amorphous 4:2:3 indium-gallium-zinc oxide, O atom (bonded to 2 In and 2 Zn; 3.50 Å from the defect) at interstitial H (charge -1; as a hydroxyl; nearest metals Zn at 2.3 Å, Ga at 2.5 Å, Zn at 2.6 Å, In at 2.8 Å and Zn at 2.9 Å) | LAK on r2SCAN geometries (remark: such values missed their lab check; a learned potential made the glass; it may ionize in a larger cell; metals trap two of the electrons, and in HSE06 such forms are almost never as stable as charge +1; includes a lasting rearrangement of the glass) | ¹⁷O QCC (C_Q): 4.02 MHz
otherwise clean Si(001)-2×1 with an in-plane strain of +1.5%, reaction SiH2Cl* → SiH2* + Cl* (decomposition of an adsorbed fragment; the group's Cl moves to a surface Si atom that is three or more bonds from its site, and its Si atom bonds to a surface Si atom that is two bonds from its site) at the two atoms of one dimer (Si-SiH2Cl and Si-Cl), 2.44 nm² slab cell | transition-state theory on HSE06-D3(BJ)//r2SCAN+rVV10 (remark: r2SCAN+rVV10 missed its lab check on barriers; a bare dimer is flat rather than buckled in some state; on this stretched face a flat dimer may be lower; the path was followed in a higher electronic state) | common logarithm of the rate constant in s⁻¹ for going from the path's initial state over the barrier at 400 °C: 5.7 | common logarithm of the rate constant in s⁻¹ for going from the path's initial state over the barrier at 600 °C: 7.2 | common logarithm of the rate constant in s⁻¹ for going from the path's initial state over the barrier at 800 °C: 8.1 | common logarithm of the rate constant in s⁻¹ for going from the path's initial state over the barrier at 1000 °C: 8.7
the gas-phase reaction Nb(iPr)F4 → NbF4 + iPr | a collision-limit estimate on r2SCAN-D4//PBE0-D3(BJ) (remark: not checked against measurements) | log10 of an upper bound on the high-pressure rate constant in s⁻¹ at 200 °C: -3.0 | log10 of an upper bound on the high-pressure rate constant in s⁻¹ at 300 °C: 0.9 | log10 of an upper bound on the high-pressure rate constant in s⁻¹ at 400 °C: 3.7
gaseous OAc, name: the neutral radical of the acetato ligand | ωB97M-V//ωB97X-D3(BJ) | ΔE for cation relaxation from the neutral equilibrium structure to a rearranged structure: -3.64 eV | energy change of the anion on relaxation from the neutral geometry: -0.69 eV
Ir(PF₃)* dissociation into Ir* and PF₃* on Si-terminated IrSi(011) (b < a < c setting) | harmonic transition-state theory on optB88-vdW//rev-vdW-DF2 (remark: the same calculation in rev-vdW-DF2 missed its lab check on barriers) | log₁₀ of the forward rate constant kf (s⁻¹) at 200 °C: -6.5 | log₁₀ of the forward rate constant kf (s⁻¹) at 300 °C: -3.2 | log₁₀ of the forward rate constant kf (s⁻¹) at 400 °C: -0.9 | log10(k_rev/s⁻¹) at 300 °C, per site at unit coverages: 4.5
orthorhombic NiSi [Pnma], isolated 0.77 nm thick (100) slab, slab of 12 atomic layers cleaved to leave Si 0.87 Å above the underlying Ni plane on each face, upper face carrying an ordered array of 5.4 O adatoms per nm² | RPBE on rescaled r2SCAN geometries (remark: this method missed its lab check on elements' work functions) | average work function of the top and bottom surfaces: 5.27 eV
amorphous InZnO_x (In/Zn = 1/3), O atom (neighbours Zn at 1.95 Å (which has 4 O), Zn at 2.13 Å (4 O), In at 2.18 Å (5 O), In at 2.30 Å (6 O); 2.21 Å from the defect) at an O vacancy (charge +2; the missing O was bonded to 1 In and 4 Zn; nearest metals Zn at 2.0 Å, Zn at 2.0 Å, In at 2.3 Å, Zn at 2.8 Å and Zn at 2.9 Å) | LAK on r2SCAN geometries (remark: such values missed their lab check; a learned potential made the glass) | ¹⁷O QCC (C_Q): 2.39 MHz | EFG asymmetry parameter η: 0.62
Si₀.₅Ge₀.₅(100) (2×1) reconstruction with one H on each atom of the dimers, etch step (*Ge)2(*SiH)Ge(OH) + H2O(g) → (*Ge)2Ge(OH)2 + *SiH2 (H2O breaking the Ge-Si dimer bond), lateral cell area of 1.22 nm² | HSE06-D3(BJ)//r2SCAN+rVV10 (remark: not checked against measurements; one random arrangement of the alloy) | energy of adsorption before the reaction step (negative if bound): -0.47 eV | reaction energy relative to the separated reactants: -0.27 eV
reactant-side complex (gas-phase insertion, WOF₄ + SiCl₂ → WO(SiCl₂F)F₃), multiplicity: singlet | r2SCAN-D4//ωB97X-D3(BJ) (remark: not checked against measurements) | relative enthalpy ΔH at 298 K (isolated reactants taken as zero): -37.5 kJ mol⁻¹
silanol-terminated SiO₂(101) in the α-cristobalite structure, αOH = 4.9 OH/nm² (single silanols only), reaction O-Sn(NMe2)3* + H → O-Sn(NMe2)2* + HNMe2 (ligand's removal by a hydrogen atom; following O-H* + Sn(NMe2)4 → O-Sn(NMe2)3* + HNMe2; the grafted Sn is bonded to one O of the surface), 1.63 nm² slab cell | r2SCAN+rVV10 | zero-point energy correction to the transition-state energy relative to the separated reactants: 0.07 eV | ZPE contribution to the overall reaction energy, with reactants and products both at infinite separation: 0.28 eV
free-standing hexagonal BN monolayer with one B atom replaced by Si | rev-vdW-DF2 (remark: such values missed their lab check) | (0/+) thermodynamic transition level above the valence band edge: 0.89 eV | vacuum-aligned ε(+1/0): -5.09 eV | (-/0) thermodynamic transition level above the valence band edge: 3.38 eV | vacuum-aligned ε(0/-1): -2.59 eV
oxygen at the coincidence interface joining Ru(0001) to a graphene bilayer, 0.82 nm² per solute atom, 13:16 coincidence of surface unit cells, 13.9° in-plane rotation, strain in graphene of -1% and -1% | rev-vdW-DF2 (remark: not checked against measurements; an idealized interface, with no sites tried inside the graphene) | solute binding energy at the most stable site relative to an interstitial site in bulk Ru, negative if bound: -2.89 eV